Q: What does LDA give for hafnium titanate (HfTiO4) (I-4m2)?
A: The V/N is 12 Å3/atom.

Task: estimate the OFR2 result for TaTiNbW4Cr (R-3m) (R-3m order with 100% unlike pairs).
Answer: electronic density of states near the Fermi level (within about 0.4 eV) 0.880 states/eV per atom